Computed values

When the first transition state in the aqueous cleavage of the Si-O bond of SiH3-OH by water (helped by H3PO4) (3 further explicit waters, etchant at 1 mol/L, associative path; at this point: Si-O forms and H transfer) is calculated with B3LYP-D4/C-PCM, the length of the Si–O bond to the leaving group is 1.765 angstrom, the abs(ν_imag) is 666 cm^-1, the forming Si–O bond distance is 2.257 angstrom and the attack angle relative to the bond to the leaving group is 178 deg. We ran r²SCAN on a free-standing 0.67 nm thick (0001) film of rhenium (Re) (P63/mmc) (3 atomic layers) and found that its optimized spacing between layers 1 and 2, counted from the top surface is 2.157 angstrom and its optimized spacing between layers 2 and 3, counted from the top surface is 2.157 angstrom. When a surface Hf atom (bonded to 4 O and 2 F, and to S of the adsorbate; 1.0 Å below the adsorbate-free surface's top heavy atom) beside intact adsorbed H2S on fluorinated monoclinic HfO2(001), with 7.6 bridging F per nm² (coverage 0.95 per nm²) is calculated with r²SCAN ΔSCF on r²SCAN+rVV10 geometries (remark: its lab check passed, but had no case like this; one of several forms of this termination; the surface is metastable, as it has a lower form; its calibration, in a metal, may not carry over; less sure for a transition metal in a compound), the Hf 4f7/2 binding energy (referenced to the vacuum level of the adsorbate-free surface, calibrated to one measured line) is 22.61 eV. We ran GGA-PBEsol on the band of the less bonded N-H stretch of hydrogen-bonded NH2 bonded to Hf and Si (one mode per cell) at the reacting site before the step N-H* + N-HfCl3* → (N)2HfCl2* + HCl (earlier: HfCl4 binds at N-H and loses Cl as HCl) on NH2/NH-terminated β-Si3N4(0001) (6.0 NH2 nm⁻², 6.0 NH nm⁻²) (1.5 nm² cell) (remark: such values missed their lab check in r2SCAN+rVV10) and found that its harmonic wavenumber is 3369 cm^-1. We ran r²SCAN on diffusion of the interstitial O along the coincidence interface of tetragonal WSi2(110) with Ta-terminated WC-type TaN(0001) (matched at 4:9 surface cells, rotated by 0.2°, TaN strained by 3.1% and 2.3%) (remark: this method missed its lab check; an idealized interface) and found that its defect segregation energy, E_seg, from the WSi2 bulk to the boundary (negative for attraction) is -4.42 eV. When SiCl2I2 on the Si-terminated (110) surface of Mo5Si3 is calculated with detailed balance with unit sticking on rev-vdW-DF2 (remark: this method missed its lab check on binding energies), the log10 k_des(200 °C) in s⁻¹ is 9.4, the log10 k_des(300 °C) in s⁻¹ is 10.6 and the log10 k_des(400 °C) in s⁻¹ is 11.5. We ran r²SCAN on an O atom (bonded to 3 In; 3.81 Å from the defect) at interstitial H (charge +1; as a hydroxyl; nearest metals In at 2.5 Å, In at 2.6 Å, In at 2.7 Å, In at 2.8 Å and In at 2.9 Å) in non-crystalline In2O3 (remark: such values missed their lab check; a learned potential made the glass) and found that its ¹⁷O QCC (C_Q) is 4.31 MHz and its EFG asymmetry parameter η is 0.67. When randomly placed S atoms on Mo sites in molybdenum (Mo) (Im-3m) (12.0 per 100 lattice sites) is calculated with LDA on PBEsol geometries, the electronic density of states at the Fermi energy, N(E_F) is 0.67 states/(eV atom). We ran rev-vdW-DF2//r²SCAN+rVV10 on the etch step (*Si)GeH(OH)2 + H(g) → *Si• + GeH2(OH)2(g) (H• breaking the last Ge-Si back bond, from the Ge side) on hydrogen-terminated silicon (111) with one Si-H bond per top-layer atom (1.15 nm² cell) (remark: r2SCAN+rVV10 missed its lab check on barriers; for an etchant aimed at that atom, though a free one may go elsewhere; no saddle was found; semilocal DFT tends to lower or remove radicals' barriers) and found that its effective barrier (largest energy rise from an earlier to a later state along the pathway, including desorption) is 0.24 eV. When an O atom (of a hydroxyl; neighbours In at 2.06 Å (which has 6 O), In at 2.42 Å (5 O); H at 0.983 Å; 0.98 Å from the defect) at interstitial H (charge +1; as a hydroxyl; nearest metals Ga at 2.4 Å, In at 2.6 Å, Zn at 2.9 Å, In at 3.1 Å and In at 3.2 Å) in a-InGaZnO (In:Ga:Zn = 5:1:6) (1 eV broadening, energy scale calibrated to ZnO's measured peak) is calculated with LAK with a full core hole on r²SCAN geometries (remark: such values missed their lab check; a learned potential made the glass), the oxygen K-edge photoabsorption onset (defined by σ reaching 0.25 Mb) is 532.54 eV, the O K-edge absorption centroid position in the 528–548 eV window is 539.12 eV, the position of the 1st of 4 absorption peaks at the O K edge is 533.7 eV, the energy of the 2nd of 4 maxima in the oxygen K-edge X-ray absorption spectrum is 536.5 eV, the energy position of peak 3 of 4 in the O K-edge absorption spectrum is 538.2 eV and the energy position of peak 4 of 4 in the O K-edge X-ray absorption near-edge structure is 544.2 eV. We ran rev-vdW-DF2 on an ordered monolayer of the thiol C12H26S (R-SH → RS* + ½ H2, R = dodecyl) on unmodified ZrN (100) surface (3.82 molecules per nm², 2 per cell) (remark: this kind of calculation missed its lab check; such changes were mostly too negative) and found that its ΔΦ is 0.93 eV. When the oxidation of the Ge-H bond of GeH3-H by H2O2 in aqueous HCl (3 further explicit waters, etchant at 1 mol/L, its parts already together, one-step oxidation) is calculated with DLPNO-CCSD(T)/CBS//B3LYP-D4 plus ωB97M-V/SMD solvation (remark: this method missed its lab check), the G_rel of the reactant complex (RC) at 25 °C, with the infinitely separated reactants set to zero is 23.7 kJ mol⁻¹, the Gibbs energy of activation Δ‡G at 25 °C referenced to the separated reactants (Ge–O and H–O bond making, Ge–H and O–O bond breaking) is 120.5 kJ mol⁻¹ and the ΔG of the product complex vs. separated reactants (25 °C) is -368.6 kJ mol⁻¹. We ran r²SCAN on HSE06 geometries on the Sc_Ti defect in anatase titania (I41/amd) (charge 0, spin 1/2, about C2v symmetry, nucleus: O with 3 Ti at 1.92 to 2.00 Å, 2.69 Å from the atom with the most spin, mean of 4 alike) (remark: a lower, rearranged state exists; in a test radical the isotropic part was over 25% off the all-electron value) and found that its isotropic ¹⁷O HFCC is -11.8 MHz and its axial component of the ¹⁷O hyperfine tensor, (A∥ − A_iso)/2 is -8.55 MHz. When octafluorocyclobutane adsorbed on hydroxylated wurtzite ZnO(0001), with 5.6 bridging OH per nm² (coverage 0.92 per nm², intact) is calculated with r²SCAN+rVV10 (remark: the slab has an unscreened polarization field), the surface distortion energy is 0.02 eV, the E(adsorbate in adsorbed geometry) − E(relaxed free adsorbate) is 0.02 eV, the interaction energy of the strained adsorbate and surface in the distortion/interaction analysis is -0.61 eV and the E_ads,nl (nonlocal dispersion part of the adsorption energy) is -0.38 eV. We ran r²SCAN on an O atom (bonded to 1 In and 2 Zn; 2.82 Å from the defect) at an O vacancy with one H 2.3 Å away (charge -1; as H on metal; the missing O was bonded to 2 In and 1 Zn; the metals nearest to the vacant site are In at 1.6 Å, In at 1.8 Å, Zn at 2.3 Å, Zn at 2.8 Å and Zn at 3.3 Å) in amorphous In-Ga-Zn oxide (In:Ga:Zn = 2:1:2) (remark: not checked against measurements; a learned potential made the glass; metals trap two of the electrons, and in HSE06 such forms are almost never as stable as charge +1; without the cell's charged background, about 0.2 eV higher per unit of positive charge; with the core hole its sign may differ) and found that its O 1s binding energy shift without final-state effects, relative to the O average in the defect-free film is 0.30 eV and its O 1s BE shift (initial state only, same atom, defective minus pristine) is 0.06 eV. We ran HSE on the Cl_O–Hf_Al pair in α-aluminium oxide (in its lowest form at each charge) (remark: the pair may not be bound; not checked against measurements) and found that its lowest principal value of the defect elastic dipole, q = +2, Fermi energy at the valence-band maximum (expansion positive) is 25.4 eV, its second-largest principal value of the elastic dipole tensor P_ij at q = +2 with the Fermi level at the valence band edge (positive sign for expansion) is 32.4 eV and its most positive principal value of the elastic dipole tensor for charge state +2, Fermi level pinned at the VBM (positive for an expansive defect) is 44.6 eV. We ran r²SCAN+rVV10 on the ligand transfer F* + Ga(CH3)3 → CH3* + GaF(CH3)2, which hands CH3 to a top In atom (originally bonded to 6 F) on InF3(01-12) surface (1.17 nm² cell) (remark: the saddle may be that of another motion) and found that its zero-point energy correction to the transition-state energy, relative to the separated reactants is 0.00 eV. We ran rev-vdW-DF2 on the band of the bend of CH bonded to two C and Co (mixed with the C-C stretch of CH bonded to two C and Co; the 3rd highest in wavenumber of 6 such; 2 modes per cell) at the reacting site after the step CoCp(CO)2 → Co(C5H5)(CO)* + CO* on bare Ir(111) surface (1.0 nm² cell) (remark: not checked against measurements; the product may have lower forms) and found that its IR band intensity per simulation cell (electric field along the surface normal) is 0.7 km/mol. When a perovskite SrHfO3 supercell of 8 formula units with 1 Hf replaced by In and another 1 by Ta (lowest arrangement found, stress-free, space group P-1) is calculated with r²SCAN+rVV10 (remark: not checked against measurements), the average length of the bonds to strontium is 2.685 angstrom, the length of the shortest bond to any strontium atom is 2.471 angstrom, the effective CN of Sr atoms is 8.2, the maximum displacement of strontium atoms from their ideal sites is 0.22 angstrom, the average length of the bonds to hafnium is 2.076 angstrom and the length of the shortest bond to any hafnium atom is 2.039 angstrom. When an In atom (with a share of the trapped electrons; neighbours O at 2.09, 2.11, 2.16 and 2.56 Å; nearest metal In at 2.79 Å; 4.7 Å from the defect) at interstitial H (charge -1; as a hydroxyl; nearest metals Ga at 2.6 Å, In at 2.7 Å, In at 2.9 Å, In at 2.9 Å and Ga at 2.9 Å) in amorphous oxide of In and Ga in the atomic ratio 1:1 is calculated with HSE06 ΔSCF on r²SCAN geometries (remark: not checked against measurements; a learned potential made the glass; metals trap two of the electrons, and in HSE06 such forms are almost never as stable as charge +1; without the cell's charged background, about 0.2 eV higher per unit of positive charge), the In 3d chemical shift in binding energy, referenced to the average of all In sites in the defect-free film is -0.33 eV. We ran HSE on O vacancy decorated with 2 F atoms near the amorphous ZrO2/amorphous SiO2 interface (1.2 Å into the amorphous ZrO2 from interface 1) (remark: one site in one model; not checked against measurements) and found that its E_bind(2 F) referenced to free atoms, positive for binding, q = 0 for both initial and final states is 11.79 eV and its E_bind(2 F) referenced to free atoms, positive for binding, at E_F = E_C of a-ZrO2 is 11.79 eV. We ran harmonic transition-state theory on RPBE//rev-vdW-DF2 on bond scission in CH3OH* to give CH3* and OH* on Ru(0001) with a pre-existing CH2CHCHCH2 adlayer of density 2.0 nm⁻² (1.02 nm² cell) (remark: a structure isn't fully relaxed; a lower path, on which other bonds change too, may exist; the reactant is unbound in this method, so this means little) and found that its base-10 logarithm of the forward reaction rate constant in s⁻¹ at 200 °C is 3.3, its base-10 logarithm of the forward reaction rate constant in s⁻¹ at 300 °C is 5.4 and its base-10 logarithm of the forward reaction rate constant in s⁻¹ at 400 °C is 6.9. We ran r²SCAN on r²SCAN+rVV10 geometries on the reaction Ga-O + HBr → Ga-Br + H-O of one molecule with one Ga-O bond in glassy Ga2O3 (at one 2.01 Å bond picked as typical, with the attacked Ga bonded to 6 O, and the leaving O to 3 Ga at angles of 107° and 131° to the bond) (remark: the same calculation in r2SCAN+rVV10 missed its lab check on reaction energies; a learned potential made the glass; other bonds change too; the search is unsure in glasses with a metal; the molecule falls apart with no barrier) and found that its ΔE_r with respect to the isolated gas molecule and the empty glass host (exothermic if < 0) is 1.50 eV. We ran GGA-PBEsol on a single Cl adatom on uncoated GaAs(110) (remark: the same calculation in r2SCAN+rVV10 missed its lab check on barriers) and found that its hopping diffusion barrier E_hop along the lowest-barrier direction is 0.571 eV and its ΔE_hop, second easiest direction is 1.062 eV. When the second transition state in the aqueous cleavage of the Ge-O bond of Ge(OGeH3)2(OH)-OGeH3 (a cluster model of GeO2) by HF2⁻ (3 further explicit waters, etchant at 1 mol/L, associative path; at this point: H transfer) is calculated with ωB97M-V/SMD//B3LYP-D4 (remark: the vibrations don't confirm a saddle), the WBI of the Ge–O bond to the leaving group is 0.49, the intrinsic atomic orbital (IAO) charge on the Ge center is 1.73 e and the intrinsic atomic orbital (IAO) charge of the departing oxygen is -0.85 e. When Cl diffusion along the coincidence interface of Ir(111) with N-terminated wurtzite AlN(000-1) (matched at 4:3 surface cells, rotated by 30°, AlN strained by 1% and 1%) is calculated with GGA-PBEsol (remark: the same calculation in r2SCAN missed its lab check; an idealized interface), the ΔE_sub of Cl relative to the most stable Cl state there is 0.17 eV and the relative energy of the Cl interstitial or interstitialcy, referenced to the most stable Cl state there is 0.00 eV. We ran r²SCAN+rVV10 on the band of the Si-O stretch of OH bonded to Si (mixed with the motion of the slab's own bonds; bend of OH bonded to Si; the higher in wavenumber of 2 such; 6 modes per cell) at the reacting site after the step Hf-O-H* + HfCl4 → Hf-O-HfCl3* + HCl (earlier: HfCl4 binds at O-H and loses Cl as HCl, then H2O replaces the grafted group's Cl with OH, releasing HCl (three times)) on (101) surface of α-cristobalite SiO2 with 4.9 Q³ silanols/nm² (1.6 nm² cell) (remark: not checked against measurements; the product may have lower forms) and found that its IR band intensity per simulation cell (electric field along the surface normal) is 120 km/mol. When the elementary step SiH3Cl(ads) → SiH2Cl(ads) + H(ads) on PF3-precovered (2.9 nm⁻²) δ-Ni2Si(100) with Ni termination, indexed in the b < a < c setting (1.05 nm² cell) is calculated with rev-vdW-DF2 (remark: this method missed its lab check on clean surfaces' barriers; an adsorbed state may be short-lived; it may split as it lands), the activation energy from the adsorbed reactant is 0.00 eV. When V_Al near the interface of coherently strained Al0.25Ga0.75N on GaN(0001) (1.0 Å into the Al0.25Ga0.75N from interface 2, the N face, (000-1), of GaN against Al0.25Ga0.75N, at a site bonded to 4 N) is calculated with HISS (remark: one site in one model; a metastable level in HSE06; a broken-symmetry spin state; the same calculation in HSE06 missed its lab check), the thermodynamic charge transition level ε(+1/0) referenced to the GaN valence band maximum is 1.42 eV. When the C_S–Cl_S pair in molybdenite (molybdenum(IV) sulfide) (P63/mmc) (2H polytype, at the measured lattice, charge 0, C3v symmetry, atom: the defect's C, with 3 Mo as neighbours) is calculated with r²SCAN, the Einstein wavenumber ν̃_E in the stiffest direction with the remaining atoms held fixed is 596 cm^-1, the Einstein wavenumber along the intermediate principal axis (all other atoms fixed) is 590 cm^-1 and the lowest vibrational wavenumber from the single-atom partial Hessian (all other atoms frozen) is 568 cm^-1. When a Zn atom (bonded to 5 O; to 4 O without the defect; 3.69 Å from the defect) at an O vacancy (charge 0; the missing O was bonded to 1 In and 3 Zn; nearest metals Zn at 1.5 Å, Zn at 1.5 Å, In at 2.1 Å, Zn at 2.5 Å and Zn at 3.0 Å) in amorphous oxide of In and Zn in the atomic ratio 1:3 is calculated with r²SCAN (remark: such values missed their lab check; a learned potential made the glass; it may ionize in a larger cell), the C_Q(⁶⁷Zn) is -17.4 MHz and the EFG asymmetry parameter η is 0.58. We ran HSE06 + one-dimensional multiphonon theory on the Cd_Ga–Cd_Ga pair in alpha-gallium(III) nitride (net spin 2 μB at charge 0 and 1 μB at charge -1) (remark: from an extrapolated curve; near or past the s-wave limit, so it only shows fast capture; such values missed their lab check badly, and real capture can be far faster) and found that its hole trapping cross-section at 300 K, direct multiphonon mechanism, trap charge -1 before capture is 6.6e-13 cm², its hole trapping cross-section at 150 K, direct multiphonon mechanism, trap charge -1 before capture is 1.2e-12 cm², its hole trapping cross-section at 450 K, direct multiphonon mechanism, trap charge -1 before capture is 4.8e-13 cm², its hole capture coefficient C_p at 300 K by direct multiphonon capture, initial charge state -1 is 6.6e-06 cm³/s and its local Arrhenius activation energy of the cross-section for capturing a hole at charge -1, near 300 K is -0.02 eV.